Simulation summary

GAM run on CoNiAg in Imm2, orthorhombic, lattice fixed to that of CoNiCu finished: theoretical band gap = 0.00 eV
r²SCAN+D3(BJ)+SOC run on VSnS3Te in P3m1, trigonal finished: density of states within about 0.2 eV of the Fermi level = 0.610 states/eV per atom, largest spin moment on one atom = 1.524 μB, largest orbital moment on one atom, in size = 0.044 μB
MACE-MPA-0 (machine-learned potential) run on SnTaSbO6 in C2 finished: transverse speed of sound in a polycrystal = 2.958 km/s, elastic Debye temperature = 409.5 K
GLLB-SC run on Sr2Ca2P2S in I4/mmm, tetragonal finished: hole mass (harmonic mean over directions) = 0.638 m_e
PET-OMAD-S (machine-learned potential) run on Li4Ba3SrP4 in C2/m, monoclinic finished: volume = 24.0 Å³ per atom
TM run on BaBe2PAs in I4mm, tetragonal finished: formation energy = -0.71 eV per atom
MACE-MPA-0+D3(BJ) (machine-learned potential) run on lead tetrachloride (PbCl4) in C2/c, monoclinic, at 4.5 GPa finished: lowest optical phonon at the zone centre (negative if imaginary) = 46.74 cm⁻¹
HSE06 hybrid DFT run on nickel monoboride (NiB) in P6_3/mmc, hexagonal (remark: without LO-TO splitting) finished: highest zone-center phonon frequency = 1141 cm⁻¹
PET-OMat-S (machine-learned potential) run on TiNbMo2 in Pm, monoclinic finished: bulk modulus = 186 GPa
GGA-PBEsol run on CsLaSeTe in R3m, rhombohedral finished: elastic Debye temperature = 175.9 K
HSE06 hybrid DFT run on Na5Al2 in R-3m finished: lowest optical phonon at the zone centre (negative if imaginary) = 44.48 cm⁻¹
PET-OMat-S (machine-learned potential) run on TaWMo2 in Cmmm, orthorhombic finished: volume = 16.4 Å³ per atom